First-principles data

intermetallic Li2PdGa [No. 216] | the learned potential PET-MAD (at r2SCAN+rVV10's structures) | formation energy by a learned potential: -0.545 eV per atom | pressure by a learned potential at DFT's cell: 0.8 GPa